Computed values

When TiW3B4 [Pmm2] is calculated with DFT-r2SCAN (remark: metallic, and in good metals electrons carry most of the heat), the κ_el at 300 K from the Wiedemann–Franz relation is 44 W/(m·K), the ratio of bulk to shear moduli (K/G) is 1.45, the speed of sound (longitudinal) is 6.95 km/s, the transverse elastic wave velocity v_t is 4.17 km/s, the Debye-averaged speed of sound is 4.61 km/s, the Debye temperature is 631 K and the minimum lattice thermal conductivity κ_min is 1.8 W/(m·K).

We ran DFT-r2SCAN on Ga₅AuSc₆ [Cmmm, #65] and found that its (ρλ)_max (worst transport axis) is 28.9 ×10⁻¹⁶ Ω m².

We ran r2SCAN+rVV10 on Bi₂Cu₂CeLaSb₂ [P4mm, #99] and found that its nearest-neighbour bond length d(Cu–Sb) is 2.66 Å, its d_NN(Bi–Bi) is 3.17 Å, its nearest-neighbour bond length d(Ce–Cu) is 3.23 Å and its nearest-neighbour bond length d(La–Cu) is 3.30 Å.

When C₃H₄FeO₅ [Pc, #7] is calculated with r2SCAN+U+rVV10, the largest spin magnetic moment in an atom-centered sphere is 3.49 Bohr magnetons, the average spin splitting within 1 eV below the valence band maximum is 0.001 eV, the average spin splitting in the lowest 1 eV of unoccupied states is 0.002 eV and the relative energy of the lowest-lying non-altermagnetic spin structure (lowest altermagnet taken as zero) is 0.0 meV per magnetic atom.

We ran DFT-r2SCAN on Ga₂Cu₄Sr [I4/mcm, #140] and found that its (ρλ)_max (worst transport axis) is 16.9 ×10⁻¹⁶ Ω m².

We ran DFT-r2SCAN on Zn₃CuCa₂ [Fmmm, #69] and found that its ħω_p (intraband, unscreened) is 6.01 eV, its lowest bare plasma energy over all polarisations is 5.82 eV, its lowest plasmon frequency is 11.12 eV, its −Re(ε)/Im(ε) at a wavelength of 633 nm is 2.2, its α_s (opaque sample) is 22 % and its visible transmittance T_vis at a film thickness of 10 nm is 48 %.

We ran DFT-HSE06 on MnCaSrO₄ [I4mm, #107] and found that its theoretical band gap E_g is 2.5 eV.

We ran DFT-r2SCAN on NaBaP₃O₉·3H₂O [P1̄, #2] and found that its bulk elastic modulus is 30 GPa.

We ran r2SCAN+U on monoclinic ilvaite CaFe₃Si₂O₉H and found that its separation of the two highest valence bands in the VBM spin channel is 0.00 eV.

We ran DFT-r2SCAN on Mo₆WNb [P4/mmm, #123] and found that its 4d-projected local density of states at the Fermi level per eV per niobium atom is 0.29, its 5d-projected local density of states at the Fermi level per eV per tungsten atom is 0.26 and its 4d-projected local density of states at the Fermi level per eV per molybdenum atom is 0.38.

When IrFeSb₆ [C2/m, #12] is calculated with r2SCAN+rVV10, the nearest-neighbour bond length d(Fe–Sb) is 2.56 Å and the nearest-neighbour bond length d(Ir–Sb) is 2.61 Å.

We ran r2SCAN+rVV10 on ZrTiTe3 [Cmc21] and found that its plasma energy is 0.88 eV, its rms band velocity at the Fermi level is 2.09 ×10⁵ m/s, its ρ·λ is 148 ×10⁻¹⁶ Ω m², its min. plasma freq. is 0.65 eV, its plasma frequency along the direction where it is highest is 1.21 eV and its ρλ along the most favorable axis is 90.2 ×10⁻¹⁶ Ω m².

We ran r2SCAN+rVV10 on CuY₆Sb₂ [P6̄2m, #189] and found that its local magnetic moment on Cu is 0.07 Bohr magnetons.

When Al₃Pd₁₂Hf [P4/mmm, #123] is calculated with DFT-r2SCAN, the density of electronic states at ε_F is 0.62 per eV per atom.

When Ba4Cu3SnO9 [Pm-3n] is calculated with DFT-r2SCAN, the G is 58.5 GPa, the Young's modulus (Y) is 152 GPa, the Poisson ratio (ν) is 0.29, the mass per unit volume is 6.56 g cm⁻³, the bulk modulus is 123 GPa and the universal anisotropy index A^U is 0.03.

When Ga₄Cu₃Sr₂Ge [P4̄m2, #115] is calculated with DFT-r2SCAN, the V/N is 19 Å^3/atom.